First-principles data

Calculations on NbRu2Ir (space group P4/mmm) with PBEsol yield a resistivity from phonons at 300 K (in the basal plane) of 10.54 μΩ cm, a resistivity from phonons at 300 K (along c) of 10.06 μΩ cm, an electron-phonon coupling constant λ of 0.554 and an electrons' mean free path at 300 K of 7.110 nm.